Calculated properties

W₃MoSSe₇ in Pm, No. 6, bismuth replacing selenium (Bi_Se) (site 6 of 7), 1/14 substitution by rVV10 => substitutional energy 2.12 eV
Hf5TiN6 in P-6m2, Sn substituting for Ti, 1 in 4 by r²SCAN => density of states within about 0.4 eV of the Fermi energy 0.264 states/eV per atom
TiCo in Pnma, No. 62 by SOGGA => density of states within about 0.2 eV of the Fermi energy 0.878 states/eV per atom
CoPtSe₄ in P2/m, No. 10, ultrathin sheet, thickness 1 layer by optPBE-vdW => ΔEf -0.19 eV per atom
Ba₂N₂Cl in C2/c, No. 15 by r²SCAN => average distance from Cl to its 6 nearest neighbors 3.303 angstrom
Ag₃Au₅Sn in Imm2, No. 44 by MS-B86bl (remark: doubtful: it includes the strain energy of another functional's geometry) => excess enthalpy over a mechanical mixture of I4/mmm Ag₈Sn and I4/mmm Au₈Sn -50.56 meV/atom
SnGeO₄ (110) surface in I4₁md, No. 109, 9.2 Å thick by r²SCAN => calculated minimum direct band gap 2.409 eV
CsCl-type PdCu, cadmium replacing copper (Cd_Cu), 1/16 substitution by PBEsol => substitutional energy -0.52 eV
SrCaAg₂ (110) surface in P4/mmm, No. 123, 5.3 Å thick by HLE17 => electron work function 2.57 eV
CrPt₆Ni in P4/mmm, No. 123, neutral platinum vacancy (V_Pt) (next to 4 Ni and 8 Pt), 32-atom supercell by r²SCAN (remark: doubtful: two programs disagree under PBEsol) => total magnetization of the cell 18.21 μ_B
CaMg₄Au₂ in P4₂/mnm, No. 136 by TM => density of states within about 0.4 eV of the Fermi energy 0.403 states/eV per atom
MgCu₅ in C2/m, No. 12 by WC (remark: doubtful: it includes the strain energy of another functional's geometry) => ΔEf -0.01 eV per atom
K₂CdN₁₂ in C2/m, No. 12, neutral oxygen at an interstitial site (Oᵢ), 45-atom supercell, referenced to the pure elements by LDA (remark: doubtful: it includes the strain energy of another functional's geometry) => defect formation enthalpy ΔHf 0.12 eV
Sr₂Pt₃AgAl₄ in P4̄m2, No. 115, lanthanum replacing strontium (La_Sr), 1/8 substitution by PBEsol => density of states within about 0.4 eV of the Fermi energy 0.571 states/eV per atom
U₂N₂Te (101) surface in I4/mmm, No. 139, 7.3 Å thick by MACE-MPA-0 (machine-learned potential) => γ_surf 1.08 J/m2
Al₃BAs₄ in Cm, No. 8 by r²SCAN => Hill shear modulus 53.69 GPa, isotropic Young's modulus in the Voigt–Reuss–Hill (VRH) scheme 132.9 GPa, νH 0.238, Vickers hardness (empirical model) 8.107 GPa, polycrystalline P-wave velocity 6.272 km/s, vt (polycrystal) 3.678 km/s
CsK₂HSe₂O₈ in Cm, No. 8 by r²SCAN (remark: doubtful: the cell and its end members may not have kept one structure) => excess enthalpy over a mechanical mixture of C2/m Cs₃HSe₂O₈ and C2/m K₃HSe₂O₈ 10.17 meV/atom
TiNbMo₂ in P4/mmm, No. 123, iron replacing molybdenum (Fe_Mo), 1/16 substitution by r²SCAN => lattice parameter a 4.492 angstrom, c 3.175 angstrom, doped-site bond distance d_avg, averaged over the 8 nearest neighbours 2.704 angstrom, per-atom volume change ΔV/V0 -1.016 %
BaCo₂Si₂ in I4/mmm, No. 139, gallium replacing silicon (Ga_Si), 1/10 substitution by r²SCAN => substitutional energy 0.70 eV
IrRhZnGa in F-43m, (110) surface, 4.2 Å film by PBEsol+DMFT => highest long-lived on-site d-electron moment in the paramagnetic (PM) phase 0.154 μ_B, maximum equal-time d-shell moment 1.151 μ_B, mass enhancement m*/m 1.117
NbPtCuNi₃ in R3m, No. 160 by r²SCAN => ΔEf -0.32 eV per atom
E-phase TiNiSi, neutral titanium vacancy (V_Ti), 24-atom supercell, referenced to the pure elements by r2SCAN+rVV10 => defect formation enthalpy ΔHf 3.90 eV
VIr8, (110) film, about 11 Å thick ({100} on the underlying cubic axes), with Rh for the outermost Ir by HSE06 => density of states within about 0.2 eV of the Fermi energy 0.834 states/eV per atom
Cu3AgIn3Sn in Pmm2 by PBEsol => calculated E_gap 0.00 eV